2H-NbS2 (P63/mmc), Si substituting for S, 1 in 16 / rev-vdW-DF2 (remark: doubtful: it includes the strain energy of another functional's geometry) / substitution energy 2.5 eV
Sr2GeO4 (P21/c), S substituting for O (site 1 of 4), 1 in 16 / r2SCAN+rVV10 / substitution energy 2.7 eV
Zn2AcPN4 (I-42m, no. 121), O_N, 1/16 substitution / r²SCAN / substitution energy -1.2 eV
Rh7Y (Fm-3m, no. 225), Pd_Rh (next to 12 Rh), 1/28 substitution / optB88-vdW (remark: doubtful: it includes the strain energy of another functional's geometry) / substitution energy 0.3 eV
InRhFeHf (F-43m, no. 216), Pb_In, 1/8 substitution / r²SCAN (remark: doubtful) / substitution energy 0.0 eV
SnCdCu2Te4 (I-42m, no. 121), Hg_Cd, 1/4 substitution / PBEsol / substitution energy 0.4 eV
Al2ScB3N6 (Cm, no. 8), Ge_Al (site 2 of 2), 1/6 substitution / r²SCAN / substitution energy 4.5 eV
AlMn4W (F-43m, no. 216), Mo_Mn, 1/16 substitution / MACE-MPA-0 (machine-learned potential) / substitution energy 0.9 eV
ordered Hf0.75Zr0.25S1.25Se0.75 (P3m1, no. 156), Bi_Hf (site 2 of 3), 1/9 substitution / PBEsol (remark: doubtful: it includes the strain energy of another functional's geometry) / substitution energy 4.9 eV
Sc2Ni5Cu5 (Pmmm), Hf substituting for Sc (next to 10 Cu and 8 Ni), 1 in 4 / HSE06 (remark: doubtful: it includes the strain energy of another functional's geometry) / substitution energy 0.4 eV
SnTe2 (P6_3mc, no. 186), S_Te (site 1 of 2), 1/16 substitution / HSE06 (remark: doubtful: it includes the strain energy of another functional's geometry) / substitution energy -0.1 eV
AlGa3Ca (I4mm, no. 107), Zn_Al, 1/9 substitution / PBEsol / substitution energy -0.3 eV
Ag2MgGeS4 (I-4, no. 82), Sn_Ge, 1/5 substitution / HSE06 (remark: doubtful: it includes the strain energy of another functional's geometry) / substitution energy 0.0 eV
rock-salt HfN, Mg_Hf, 1/27 substitution / r²SCAN (remark: doubtful) / substitution energy 0.7 eV
MgAg2SnTe4 (I-4), Cu substituting for Ag (site 2 of 2), 1 in 8 / PET-OMat-S (machine-learned potential) / substitution energy 0.2 eV
α-SnO (P4/nmm, no. 129), Tl_Sn, 1/16 substitution / LDA (remark: doubtful: it includes the strain energy of another functional's geometry) / substitution energy 0.8 eV
Pb3MgS2Se2 (R3m, no. 160), Sb_Pb (next to 6 S), 1/12 substitution / PBEsol / substitution energy 1.3 eV
MnCo2Sn (Fm-3m), Na substituting for Sn, 1 in 8 / SOGGA (remark: doubtful: it includes the strain energy of another functional's geometry) / substitution energy 4.1 eV
CdC2O4 (P2_1/c, no. 14), Ge_C, 1/8 substitution / SCAN+rVV10 (remark: doubtful: it includes the strain energy of another functional's geometry) / substitution energy 1.0 eV
Cu4AgTi (F-43m, no. 216), Au_Cu, 1/16 substitution / LDA (remark: doubtful: it includes the strain energy of another functional's geometry) / substitution energy 0.0 eV
ScAlN2 (Pmc21), Hg substituting for Al, 1 in 8 / PBEsol / substitution energy 5.7 eV
Mo2W3Ta3 (Amm2, no. 38), Bi_Ta (next to 2 Mo, 2 Ta and 4 W), 1/12 substitution / SOGGA (remark: doubtful: it includes the strain energy of another functional's geometry) / substitution energy 3.1 eV
tiemannite (HgSe), W_Hg, 1/16 substitution / r²SCAN / substitution energy 2.3 eV
monoclinic CaGe2O5, Se_Ge (6-fold site), 1/8 substitution / HSE06 (remark: doubtful: it includes the strain energy of another functional's geometry) / substitution energy 5.1 eV
Pt4HfSr2Ge3 (C222, no. 21), Au_Pt (site 1 of 3), 1/12 substitution / HSE06 / substitution energy 1.0 eV
H2Cu3O2F4 (P2_1/c, no. 14), S_O, 1/8 substitution / r2SCAN+rVV10 (remark: not the ground state; doubtful: it includes the strain energy of another functional's geometry) / substitution energy 2.7 eV
Ca2MgO3 (P-3m1), Ga substituting for Mg, 1 in 4 / HSE06 / substitution energy 4.1 eV
Sn3O4 (P2_1/c, no. 14), As_O (site 1 of 2), 1/16 substitution / rVV10 / substitution energy 5.2 eV
L21 AlCu2Ti, Sb_Cu, 1/16 substitution / HSE06 (remark: doubtful: it includes the strain energy of another functional's geometry) / substitution energy 1.9 eV
BiTi2Hf2Sb (I4mm, no. 107), Cd_Sb, 1/5 substitution / r2SCAN+D3(BJ)-ATM+SOC (remark: doubtful: it includes the strain energy of another functional's geometry) / substitution energy 2.1 eV
Sb4Te3 (R-3m, no. 166), Mg_Sb (6-fold site), 1/16 substitution / HSE06 (remark: doubtful: it includes the strain energy of another functional's geometry) / substitution energy -1.8 eV
ordered Cd0.5Zn0.5O (R3m, no. 160), Se_O (next to 3 Cd and 1 Zn), 1/16 substitution / r²SCAN / substitution energy 2.8 eV